gas-phase dissociative ionization e⁻ + pyridine → C5H4N⁺ (SMILES [c]1ccncc1) + H + 2 e⁻ by r²SCAN-D4//ωB97X-D3(BJ) => 0 K thermochemical threshold energy 12.90 eV
gaseous c-C3H6, name: cyclopropane by CCSD(T)//ωB97X-D3(BJ) => vertical IE 10.95 eV, first adiabatic ionization energy 9.78 eV
first transition state in the aqueous oxidation of the Si-As bond of SiH2(OH)-AsH2 (a cluster model of arsenic-doped silicon) by H2O2, 3 further explicit waters, etchant at 1 mol/L, multistep oxidation; at this point: Si-O forms and H transfer by ωB97M-V/SMD//B3LYP-D4 => WBI of the Si–As bond to the leaving group 0.78, IAO-derived charge of the silicon center 1.06 e, intrinsic atomic orbital (IAO) charge of the departing arsenic -0.27 e, forming-bond Si–O Wiberg index 0.36
Hf(OiPr)4 adsorbed on amorphous SiO2 with 4.1 OH per nm², coverage 0.34 × 10¹⁴ cm⁻², molecular state by r²SCAN+rVV10 (remark: this method missed its lab check; one small patch, and a learned potential made the glass; counts from the monomer, though the vapour can be largely dimers; the surface is metastable, as it has a lower form; at best metastable, as a reacted form is lower in r2SCAN+rVV10) => E$_{ad}$ (negative values indicate attraction to the surface) -1.60 eV
HfF$_{4}$(100), reaction Hf* + 4 F* + iPrOH(g) → Hf vacancy + HfF3(OiPr)(g) + HF(g) at a top Hf atom (originally bonded to 6 F), 1.52 nm² surface cell by RPBE//r²SCAN+rVV10 (remark: r2SCAN+rVV10 missed its lab check on which materials etch) => energy of the overall reaction per atom removed 1.22 eV
substitutional fluorine impurity (F_O) in amorphous In-Ga-Zn-O of composition In:Ga:Zn = 3:1:1, nearest neighbors of the original O atom: Ga (1.86 Å), Zn (2.06 Å), In (2.34 Å), In (2.48 Å) by DD-PBE0 (remark: a learned potential made the glass; not checked against measurements; one site in one model) => (+1/−1) thermodynamic transition level below the conduction band edge -0.87 eV
reaction SiHI3* → SiHI2* + I* on Si-terminated ZrSi2(021) (axes c < a < b) by harmonic transition-state theory on optB88-vdW//rev-vdW-DF2 (remark: the same calculation in rev-vdW-DF2 missed its lab check on barriers; no saddle, as the path falls straight to the products) => log10 of the forward rate coefficient in s⁻¹ at 200 °C 11.5, log10 of the forward rate coefficient in s⁻¹ at 300 °C 11.7, log10 of the forward rate coefficient in s⁻¹ at 400 °C 11.8, log10 of the reverse rate constant in s⁻¹ at 300 °C, per site at unit coverages -3.2, log10 of the reactive sticking coefficient at 300 °C 0.0
a-HfO$_{2}$ with 6.7 F/nm², reaction Hf* + 4 F* + 3 CH3OH(g) → Hf vacancy + HfF(OCH3)3(g) + 3 HF(g) at a top Hf atom (originally bonded to 5 F and 1 O), 1.19 nm² surface cell by HSE06-D3(BJ)//r²SCAN+rVV10 (remark: r2SCAN+rVV10 missed its lab check on which materials etch; one patch of a glass that a learned potential made; the surface is metastable, as it has a lower form) => energy of the overall reaction per atom removed 5.16 eV
NH3 adsorbed on Ru(0001) precovered with 1.3 dmbd per nm², 1.59 nm² cell, dmbd: 2,3-dimethylbutadiene by rev-vdW-DF2 => total net Bader charge summed over the adsorbate atoms 0.11 e, work function shift upon adsorption -0.31 eV, highest harmonic wavenumber of the adsorbate 3425 cm^-1
Mo [Im-3m], free-standing 3 nm thick (111) film, 33 atomic layers, 300 K, current along [10-1] by PBEsol + non-self-consistent spin-orbit coupling on rescaled r²SCAN geometries (remark: not checked against measurements) => G$_{ball}$/W (ΔE$_{F}$ = -0.2 eV) 20.9 G₀/nm, G$_{ball}$/W (ΔE$_{F}$ = -0.1 eV) 21.2 G₀/nm, G$_{ball}$/W (ΔE$_{F}$ = +0.1 eV) 18.9 G₀/nm, G$_{ball}$/W (ΔE$_{F}$ = +0.2 eV) 20.7 G₀/nm
HCN adsorbate on Ir(211) by RPBE//rev-vdW-DF2 (remark: the same calculation in rev-vdW-DF2 missed its lab check) => adsorption energy, with more negative values meaning stronger binding -1.42 eV, energy of formation from CH$_{4}$(g), NH$_{3}$(g) and H$_{2}$(g) 1.78 eV
monoclinic (P21/c) Hf0.5Zr0.5O2 with Al on 6.25% of the cation sites, Y on 6.25% of the cation sites and compensating vacancies on 3.12% of the O sites, stress-free, one quasi-random Hf14Zr14Al2Y2O62 cell by r²SCAN (remark: not checked against measurements) => mean optical dielectric constant 4.51
amorphous multicomponent oxide with In, Ga and Zn cations in a mole ratio of 3:1:2, Zn atom (neighbours O at 1.92, 1.93, 2.01 and 2.07 Å; nearest metal Ga at 3.07 Å; 2.28 Å from the defect) at interstitial H (charge +1; as a hydroxyl; nearest metals Zn at 2.3 Å, Ga at 2.4 Å, Zn at 2.7 Å, In at 2.8 Å and Ga at 2.9 Å) by HSE06 on r²SCAN geometries (remark: such values missed their lab check; a learned potential made the glass) => nuclear quadrupole coupling constant C_Q of ⁶⁷Zn -27.3 MHz, η (EFG) 0.52
amorphous form of InGaZnO$_{4}$, O atom (bonded to 1 In, 2 Ga and 1 Zn; 3.14 Å from the defect) at an O vacancy holding one H (charge +1; as H on metal; the missing O was bonded to 1 In, 1 Ga and 2 Zn; nearest metals Ga at 2.0 Å, Zn at 2.2 Å, Zn at 2.4 Å, In at 3.0 Å and Ga at 3.1 Å) by r²SCAN (remark: not checked against measurements; a learned potential made the glass; without the cell's charged background, about 0.2 eV higher per unit of positive charge; with the core hole its sign may differ) => initial-state O 1s core-level binding energy shift relative to the O average in the defect-free film 0.65 eV, O 1s binding energy shift in the initial-state approximation, relative to the same atom without the defect 0.12 eV
AlIr [No. 221], S bound to the Ir vacancy, S neighbouring 8 Al and 1 Ir, vacancy creation included, S from H$_{2}$S precursor giving off H$_{2}$, Ir removed to its elemental phase by r²SCAN+rVV10 on rescaled r²SCAN geometries (remark: not checked against measurements; the real crystal is probably full of vacancies, unlike this ideal one) => solution energy without ZPE correction 3.92 eV, dissolution energy with r2SCAN zero-point correction 3.82 eV
c-Si, aluminum–gallium defect pair ($\mathrm{Al_{Si}}$–$\mathrm{Ga_{Si}}$), charge -1, spin 1/2, about C3v symmetry, nucleus: Ga with 3 Si at 2.37 Å and 1 Al at 2.60 Å, part of the defect and with the most spin by HSE06 (remark: the isotropic part lacks core polarization) => ⁶⁹Ga isotropic hyperfine coupling 14.2 MHz, Ga-69 dipolar hyperfine constant A$_{dip}$ (A∥ = A$_{iso}$ + 2A_dip) 87.7 MHz